Computed values

freestanding (100)-oriented film of rocksalt MgO (Fm-3m, 7 cation layers thick), 3×3 lateral cell (79 Å²), no adsorbates, 1 substitutional Be at Mg sites, dopants in the film centre by PBEsol on r2SCAN+rVV10 geometries (remark: not checked against measurements) => solution energy (taking up wurtzite BeO and giving off rock-salt MgO) 1.647 eV per Be, magnitude of the doping-induced change in the vacuum-level step 0.30 eV
unsupported 6-cation-layer (001) slab cleaved from ferroelectric o-Hf0.5Zr0.5O2 (Pca21), c as polar axis, alternating Hf and Zr planes, 1×2 cell, positive face terminated by 2 OH⁻ and negative face by 2 H⁺, 1 Be for Hf with 1 O vacancy per cell of 53 Å², dopants in the outermost cation layer on the negative side by one-shot HSE06 on r2SCAN+rVV10 orbitals and geometries (remark: not checked against measurements; includes a lasting rearrangement of the host) => Be solution energy with wurtzite BeO as the Be source and monoclinic HfO2 as the sink -0.128 eV per Be